PBEsol run on Sc4InYN6 (C2/m, #12) (remark: doubtful) finished: mean electron mass = 0.32 electron masses
r2SCAN+D3(BJ) run on Y6MoO12 (R-3, #148) (remark: doubtful) finished: mean electron mass = 6.25 electron masses
rVV10 run on YScGeO5 (C2/c, #15) finished: mean electron mass = 0.45 electron masses
PBEsol run on CuHg2BS4 (I-4) (remark: doubtful: the gap is so narrow that the bands may be inverted) finished: mean electron mass = 0.07 electron masses
rev-vdW-DF2 run on Zn2AsBr (I-42d, #122) finished: mean electron mass = 0.10 electron masses
r2SCAN run on InGa5Al2O12 (P1) (remark: doubtful: the cell isn't fully relaxed) finished: mean electron mass = 0.28 electron masses
mBJ run on KBeSb (P63/mmc, #194) finished: mean electron mass = 0.53 electron masses
r2SCAN+D3(BJ) run on Sr3Sc4O9 (R3) finished: mean electron mass = 0.79 electron masses